Computed values

the silicon nitride wet-etch step in which aqueous F⁻ with NH4⁺ breaks the Si-N bond of the model cluster Si(NHSiH3)2(OH)-NHSiH3 (associative reaction path, 1 M etchant as a preformed complex, 3 added explicit waters) was studied in B3LYP-D4/C-PCM (remark: this method missed its lab check; ωB97M-V's Si-N barriers are far below those from measured etch rates), where its rise in G at 25 °C evaluated between the same two points as the ωB97M-V barrier equals 62.5 kJ/mol.

Within B3LYP-D4/C-PCM, the aqueous cleavage of the Ge-O bond of Ge(GeH3)2(OH)-OGeH3 (a cluster model of germanium's native oxide) by acid hydrolysis with H3O⁺ (3 extra explicit H2O, [etchant] = 1 M, associative pathway) (remark: this method missed its lab check) is found to have a rise in G at 25 °C evaluated between the same two points as the ωB97M-V barrier of 27.4 kJ/mol.

Within B3LYP-D4/C-PCM, the aqueous-phase H2O2/HF oxidation of the Si–Si bond in a Si(SiH3)2F-SiH3 cluster representing silicon (multi-step oxidation pathway, 3 extra explicit waters, 1 mol L⁻¹ pre-associated etchant) (remark: this method missed its lab check) is found to have a rise in G at 25 °C evaluated between the same two points as the ωB97M-V barrier of 81.3 kJ/mol.

Within B3LYP-D4/C-PCM, the aqueous cleavage of the Si-As bond of SiH2(OH)-AsH2 (a cluster model of arsenic-doped silicon) by HF2⁻ with NH4⁺ (associative reaction path, 1 M etchant as a preformed complex, 3 added explicit waters) (remark: this method missed its lab check) is found to have a rise in G at 25 °C evaluated between the same two points as the ωB97M-V barrier of 55.9 kJ/mol.

Within B3LYP-D4/C-PCM, the wet-etch step in which OH⁻(aq) cleaves the Si-Si bond of SiH3-SiH3 (cluster model of Si) (no extra explicit H2O, [etchant] = 1 M, associative mechanism) (remark: this method missed its lab check; the vibrations don't confirm a saddle; with so few waters the barrier may be far off) is found to have a rise in G at 25 °C evaluated between the same two points as the ωB97M-V barrier of 30.5 kJ/mol.

Within B3LYP-D4/C-PCM, HO2⁻ oxidation of the silicon–hydrogen bond of SiH2(OH)-H in aqueous medium (3 additional explicit water molecules, 1 M etchant, stepwise oxidation) (remark: this method missed its lab check) is found to have a rise in G at 25 °C evaluated between the same two points as the ωB97M-V barrier of 60.7 kJ/mol.

the aqueous reaction Si(OH)2F-NHSiH3 + H3PO4 + H3O⁺ (Si–N cleavage, silicon nitride cluster model) (associative reaction path, 1 M etchant as a preformed complex, 3 added explicit waters) was studied in B3LYP-D4/C-PCM (remark: this method missed its lab check; ωB97M-V's Si-N barriers are far below those from measured etch rates), where its rise in G at 25 °C evaluated between the same two points as the ωB97M-V barrier equals 23.7 kJ/mol.

Within B3LYP-D4/C-PCM, the aqueous cleavage of the Si-Ge bond of Si(GeH3)(OH)2-GeH3 (a cluster model of SiGe) by OH⁻ (2 further explicit waters, etchant at 1 mol/L, associative path) (remark: this method missed its lab check; ωB97M-V's barriers for Ge and SiGe are far above those from measured etch rates) is found to have a rise in G at 25 °C evaluated between the same two points as the ωB97M-V barrier of 62.9 kJ/mol.

the aqueous AlCl2(H2O)-AsH2 + HBr reaction (Al–As cleavage, AlAs cluster model) (direct reaction with 1 M pre-associated etchant without forming an adduct, 3 extra explicit solvent waters) was studied in B3LYP-D4/C-PCM (remark: this method missed its lab check; another path, with a much lower barrier, may be taken instead; the metal has fewer neighbors than in many solids, so may react far more easily than its film; the metal may hold too few waters; ωB97M-V's barriers on metals are below measured ones), where its rise in G at 25 °C evaluated between the same two points as the ωB97M-V barrier equals 39.5 kJ/mol.

aqueous Si–H hydrolysis on silicon with H3PO4 as promoter (cluster model: Si(SiH3)2(OH)-H) (3 extra explicit H2O, [etchant] = 1 M, associative pathway) was studied in B3LYP-D4/C-PCM (remark: this method missed its lab check), where its rise in G at 25 °C evaluated between the same two points as the ωB97M-V barrier equals 112.7 kJ/mol.

Within B3LYP-D4/C-PCM, aqueous-phase scission of the silicon–oxygen bond in Si(GeH3)3-OH (a molecular model for SiGe) by the HF2⁻ ion (3 extra explicit H2O, [etchant] = 1 M, associative pathway) (remark: this method missed its lab check) is found to have a rise in G at 25 °C evaluated between the same two points as the ωB97M-V barrier of 59.4 kJ/mol.

HO2⁻ oxidation of the Si-Si bond in Si(OH)3-Si(SiH3)(GeH3)2, a cluster model of SiGe, in water (3 additional explicit water molecules, 1 M etchant, stepwise oxidation) was studied in B3LYP-D4/C-PCM (remark: this method missed its lab check), where its rise in G at 25 °C evaluated between the same two points as the ωB97M-V barrier equals 40.3 kJ/mol.

the aqueous oxidation of the Si-H bond of Si-H at a corner of a ten-atom cage cut from silicon and capped with H, as on a (111) face (a cluster model of silicon) by H2O2 with HCl (3 further explicit waters, etchant at 1 mol/L, its parts already together, one-step oxidation) was studied in B3LYP-D4/C-PCM (remark: this method missed its lab check; B3LYP-D4 and ωB97M-V disagree, so the saddle may be misplaced), where its rise in G at 25 °C evaluated between the same two points as the ωB97M-V barrier equals 108.3 kJ/mol.

the aqueous oxidation of the Si-Ge bond of SiH2(GeH3)-GeH3 (a cluster model of SiGe) by H2O2 (4 further explicit waters, etchant at 1 mol/L, one-step oxidation) was studied in B3LYP-D4/C-PCM (remark: this method missed its lab check; ωB97M-V's barriers for Ge and SiGe are far above those from measured etch rates), where its rise in G at 25 °C evaluated between the same two points as the ωB97M-V barrier equals 121.3 kJ/mol.

Within B3LYP-D4/C-PCM, the aqueous cleavage of the Si-Si bond of SiH(SiH3)2-SiH3 (a cluster model of silicon) by F⁻ (3 further explicit waters, etchant at 1 mol/L, associative path) (remark: this method missed its lab check) is found to have a rise in G at 25 °C evaluated between the same two points as the ωB97M-V barrier of 131.2 kJ/mol.

Within B3LYP-D4/C-PCM, the aqueous cleavage of the Mo-O bond of MoO2(OH)-OMoO2OH (a cluster model of MoO3) by acid hydrolysis with H3O⁺ (1 further explicit water, etchant at 1 mol/L, hydrolysis) (remark: this method missed its lab check; rough, as its top isn't a saddle; the metal has fewer neighbors than in many solids, so may react far more easily than its film; the metal may hold too few waters; with so few waters the barrier may be far off; ωB97M-V's barriers on metals are below measured ones; forms with a further bridge, which can be much lower, were left out) is found to have a rise in G at 25 °C evaluated between the same two points as the ωB97M-V barrier of 45.4 kJ/mol.

Within B3LYP-D4/C-PCM, the aqueous cleavage of the Si-Si bond of Si(NH2)3-SiH3 (a cluster model of silicon-rich nitride) by water (3 further explicit waters, in pure water, associative path) (remark: this method missed its lab check) is found to have a rise in G at 25 °C evaluated between the same two points as the ωB97M-V barrier of 71.5 kJ/mol.